crystal & space group & case & method & remark & result \\
\hline
silanol-terminated SiO2 (α-cristobalite, (101) face) with 4.9 single ≡Si–OH sites per nm² & - & surface O atom (bonded to 2 Si, and to Ru of the adsorbate; 2.1 Å below the adsorbate-free surface's top heavy atom) beside the adsorbed product of the step O-Ru(C5H5)* + H2 → O-RuH* + CpH (earlier: RuCp2 binds at O-H and loses Cp as CpH), coverage 0.61 per nm² & r2SCAN on r2SCAN+rVV10 geometries & the product may have lower forms & initial-state Bader charge of O (no core hole) -1.61 e; Bader charge on core-ionised O, counting the hole's positive charge -0.94 e \\
m-HfO2 & - & Vac(O)–Si(Hf) center, charge 0, on the O site with 3 Hf at 2.04 to 2.14 Å & r2SCAN & - & net Bader charge of one oxygen atom located 3.1 Å from the centre of the defect -1.39 e; net Bader charge of one hafnium atom located 3.1 Å from the centre of the defect 2.60 e; net Bader charge of one oxygen atom located 3.2 Å from the centre of the defect -1.30 e; net Bader charge of one oxygen atom located 3.4 Å from the centre of the defect -1.30 e; net Bader charge of one oxygen atom located 3.5 Å from the centre of the defect -1.30 e; net Bader charge of one hafnium atom located 3.8 Å from the centre of the defect 2.64 e \\
amorphous InGaZnO4 with 6.9 OH per nm² & - & surface O atom (bonded to Ga, and to Si of the adsorbate; 1.0 Å below the adsorbate-free surface's top heavy atom) beside reacted SiCl4 (split into Cl3Si (on O) and Cl (on Ga)), coverage 0.86 per nm² & r2SCAN on r2SCAN+rVV10 geometries & one small patch, and a learned potential made the glass; the surface is metastable, as it has a lower form; other products may be lower & initial-state Bader charge of O (no core hole) -1.50 e; Bader charge on core-ionised O, counting the hole's positive charge -0.87 e \\
bare α-Al2O3(0001) & - & surface O atom (bonded to 5 Al; 2.2 Å below the adsorbate-free surface's top heavy atom; one of 3 alike) beside intact adsorbed hexafluorobutadiene, coverage 0.73 per nm² & r2SCAN on r2SCAN+rVV10 geometries & - & initial-state Bader charge of O (no core hole) -1.69 e; Bader charge on core-ionised O, counting the hole's positive charge -0.99 e; initial-state ΔBE(O 1s) range across like atoms (max − min) 0.38 eV \\
monoclinic ZrO2 & P21/c & Cd on Zr's site, charge 0 & r2SCAN & - & q_Bader(O) for one atom 2.2 Å from the defect center (lower of 2 distinct values at this distance) -1.32 e; mean Bader charge on the 2 O atoms in the higher-valued of 2 groups at 2.2 Å from the defect centre -1.25 e; mean QTAIM charge q(O) of 2 atoms 2.3 Å from the centre of the defect -1.33 e; net Bader charge of one oxygen atom located 2.4 Å from the centre of the defect -1.33 e; net Bader charge of one oxygen atom located 3.1 Å from the centre of the defect -0.70 e; mean QTAIM charge q(Zr) of 2 atoms 3.4 Å from the centre of the defect 2.66 e \\
Ir(111) with a quarter monolayer of O adsorbed at fcc hollows in a (2×2) pattern & - & surface O atom (bonded to H and 2 Ir; donating an H bond to O; 0.4 Å above the adsorbate-free surface's top heavy atom) beside reacted CF3COOH (split into C2F3O2 (on Ir) and H (on O)), coverage 0.98 per nm² & r2SCAN on r2SCAN+rVV10 geometries & other products may be lower & initial-state Bader charge of O (no core hole) -1.05 e; Bader charge on core-ionised O, counting the hole's positive charge -0.78 e \\
pristine MgO (100) facet & - & O atom (bonded to C, and to Mg of the surface; O-C 1.24 Å, O-surface Mg 2.10 Å) of intact adsorbed W(CO)6, coverage 0.71 per nm² & r2SCAN on r2SCAN+rVV10 geometries & - & initial-state Bader charge of O (no core hole) -1.27 e; Bader charge on core-ionised O, counting the hole's positive charge -0.77 e; screening electrons gained by the adsorbate with the core hole (Bader count, which overstates charge transfer) 0.21 \\
wurtzite ZnO & P63mc & vacancy of Zn, charge -2, atom: O with 3 Zn at 1.88 to 1.89 Å, 2.2 Å from the defect & r2SCAN & - & ground-state partial charge on oxygen from Bader analysis -1.24 e; Bader charge difference Δq of O (defective minus pristine crystal) 0.03 e \\
Si(100)-(2×1) with the dangling bond of every dimer atom saturated by one Cl & - & O atom (in C2HF3O2; bonded to C, and to Si of the surface) of reacted CF3COOH (inserted into a surface Si-Si bond), coverage 0.85 per nm² & r2SCAN on r2SCAN+rVV10 geometries & other products may be lower & initial-state Bader charge of O (no core hole) -1.38 e; Bader charge on core-ionised O, counting the hole's positive charge -0.82 e; screening electrons gained by the adsorbate with the core hole (Bader count, which overstates charge transfer) 0.31 \\
Si0.5Ge0.5(100)-(2×1), with one H on each dimer atom & - & O atom (in O2; bonded to O, and to Si of the surface; one of 2 alike) of reacted O2 (inserted into a surface Si-Si bond), coverage 0.82 per nm² & r2SCAN on r2SCAN+rVV10 geometries & one random arrangement of the alloy; other products may be lower & initial-state Bader charge of O (no core hole) -0.84 e; initial-state ΔBE(O 1s) range across like atoms (max − min) 0.23 eV \\
cubic In2O3 & - & Sn(In)–N(O) center, charge 0, on the In site with 6 O at 2.18 Å & r2SCAN & - & mean QTAIM charge q(O) of 2 atoms 2.3 Å from the centre of the defect -1.30 e; mean QTAIM charge q(O) of 2 atoms 2.5 Å from the centre of the defect -1.29 e; mean QTAIM charge q(In) of 2 atoms 2.6 Å from the centre of the defect 1.86 e; net Bader charge of one indium atom located 2.9 Å from the centre of the defect 1.87 e; net Bader charge of one oxygen atom located 3.2 Å from the centre of the defect -1.29 e; mean QTAIM charge q(O) of 2 atoms 3.4 Å from the centre of the defect -1.29 e \\
hydroxylated anatase TiO2(001), with 4.7 terminal OH per nm² & - & surface O atom (bonded to Ti, and to Ti of the adsorbate; level with the adsorbate-free surface's top heavy atom) beside the adsorbed product of the step O-Ti(NMe2)3* + H2O → O-Ti(NMe2)2(OH)* + HNMe2 (earlier: Ti(NMe2)4 binds at O-H and loses NMe2 as HNMe2), coverage 0.78 per nm² & r2SCAN on r2SCAN+rVV10 geometries & the real surface's full reconstruction is left out; the product may have lower forms & initial-state Bader charge of O (no core hole) -1.09 e; Bader charge on core-ionised O, counting the hole's positive charge -0.69 e \\
cubic Y2O3 & - & Vac(O)–N(O) center, charge -1, atom: O with 4 Y at 2.25 to 2.29 Å, 3.2 Å from the defect & r2SCAN & leaves out electrons in basins with no nucleus & ground-state partial charge on oxygen from Bader analysis -1.46 e; Bader charge difference Δq of O (defective minus pristine crystal) 0.01 e \\
one additional O atom incorporated in an amorphous Ru72B28 matrix & - & in one cell, at the highest saddle of the easiest endless path, with nearby atoms Ru 1.94, Ru 1.95, Ru 2.00, Ru 2.46 Å away & r2SCAN & a learned potential made the glass & Bader effective charge of O -0.96 e; approximate partial molar volume of oxygen (per atom) 11.7 Å3; Δr_max over all host atoms (found for B) 1.02 Å \\
adsorbate-free (111) surface of CoSi2 with Si/Co/Si as its top three atomic layers & - & O atom (in C5MoO5; bonded to C; one of 5 alike) of reacted Mo(CO)6 (split into C5MoO5 (on Co and Si) and CO (on Co)), coverage 0.91 per nm² & r2SCAN on r2SCAN+rVV10 geometries & other products may be lower; a charge-transfer final state, so the main line may lie higher & Bader charge on core-ionised O, counting the hole's positive charge -0.71 e; screening electrons gained by the adsorbate with the core hole (Bader count, which overstates charge transfer) 0.75 \\
amorphous Al2O3 sandwiched between Mo(110) electrodes with 6.2 additional O atoms/nm² & - & O atom (bonded to 1 Al at 1.87 Å and 3 Mo at 2.06 to 2.29 Å; 2.9 Å from the defect's centre; 1.4 Å outside the electrode's outer plane) at interstitial H (1.1 Å outside the electrode's outer plane) in a stack & r2SCAN & one small model of the interface; the stack has a lower, rebuilt form & ground-state atoms-in-molecules (AIM) charge on O -1.34 e \\
bare Mo(110) surface & - & O atom (bonded to C, and to 3 Mo of the surface) of intact adsorbed tBuCOOH, coverage 0.89 per nm² & r2SCAN on r2SCAN+rVV10 geometries & - & initial-state Bader charge of O (no core hole) -1.17 e; Bader charge on core-ionised O, counting the hole's positive charge -0.77 e; screening electrons gained by the adsorbate with the core hole (Bader count, which overstates charge transfer) 0.61 \\
(0001) face of SiC (4H polytype) bearing one OH per uppermost Si atom & - & surface O atom (bonded to H and Si; accepting an H bond from O, donating an H bond to O; level with the surface's top heavy atom; one of 12 alike) & r2SCAN on r2SCAN+rVV10 geometries & an idealized termination & initial-state Bader charge of O (no core hole) -1.46 e; Bader charge on core-ionised O, counting the hole's positive charge -1.04 e \\
bare Ru(0001) surface & - & O atom (in Cl3OW; bonded to W, and to Ru of the surface) of reacted WOCl4 (split into Cl3OW (on Ru) and Cl (on Ru)), coverage 0.99 per nm² & r2SCAN on r2SCAN+rVV10 geometries & other products may be lower & initial-state Bader charge of O (no core hole) -0.90 e; Bader charge on core-ionised O, counting the hole's positive charge -0.64 e; screening electrons gained by the adsorbate with the core hole (Bader count, which overstates charge transfer) 0.88 \\
HfZrO4 & Pc & Si on Hf's site next to a vacancy of O, polar orthorhombic phase, Hf and Zr in alternate (001) planes, charge +2, on the O site with 2 Hf at 2.04 to 2.14 Å and 1 Zr at 2.17 Å & r2SCAN & - & net Bader charge of one oxygen atom located 3.7 Å from the centre of the defect -1.31 e; mean QTAIM charge q(O) of 2 atoms 4.0 Å from the centre of the defect -1.32 e; net Bader charge of one oxygen atom located 4.9 Å from the centre of the defect -1.31 e \\
GaN(0001) with 75% OH and 25% H2O on the top-layer Ga sites & - & surface O atom (bonded to 2 H and Ga; donating 2 H bonds to O; level with the surface's top heavy atom; one of 3 alike) & r2SCAN on r2SCAN+rVV10 geometries & the slab has an unscreened polarization field; the surface is metastable, as it has a lower form & initial-state Bader charge of O (no core hole) -1.34 e; Bader charge on core-ionised O, counting the hole's positive charge -0.86 e; initial-state ΔBE(O 1s) range across like atoms (max − min) 0.14 eV \\
metal-insulator-metal structure with Pt(111) electrodes and an amorphous HfO2 dielectric & - & O atom (bonded to 3 Hf at 2.08 to 2.53 Å and 1 Pt at 2.12 Å; 2.2 Å into the amorphous HfO2 from the electrode's outer plane) in a stack & r2SCAN & one small model of the interface; the stack has a lower, rebuilt form & ground-state atoms-in-molecules (AIM) charge on O -1.22 e; on-site electron population difference, core-hole state minus ground state, in bands within ~1 eV of EF -0.02 \\
monoclinic Ga2O3 & - & N(O)–N(O) center, charge +2, on the O site with 3 Ga at 1.84 to 1.94 Å, atom: O with 4 Ga at 1.91 to 2.07 Å, 3.2 Å from the defect & r2SCAN & - & ground-state partial charge on oxygen from Bader analysis -1.30 e; Bader charge difference Δq of O (defective minus pristine crystal) 0.01 e \\